First-principles data

formula; space group; case; functional; remark; result
CaLaFeSnO₆; Pc, no. 7; N_O defect (site 6 of 6), 1 in 24; DFT-r2SCAN; not the ground state; "lattice constant a 5.534 angstrom; b lattice parameter 5.654 angstrom; lattice parameter c 9.625 angstrom; average distance from the impurity site to the 2 nearest atoms 1.971 angstrom; change in average atomic volume -0.285 %"
Zr₂Ge; -; thin (101)-oriented layer, about 10 Å thick; DFT-PBEsol; -; average DOS within approximately ±0.2 eV of the Fermi level 0.805 states/eV per atom
scandium sesquisulfide (Sc₂S₃); Fddd, no. 70; Se_S defect (site 2 of 2), 1 in 24; DFT-HSE06; doubtful: it includes the strain energy of another functional's geometry; substitution energy E_sub 0.35 eV
stannite-type CuMn₂InSe₄; I4̄2m, no. 121; neutral Vac_Mn defect, 32-atom cell; N12; -; "M_tot per cell 2.999 Bohr magnetons; maximum atom-resolved spin moment 4.035 Bohr magnetons"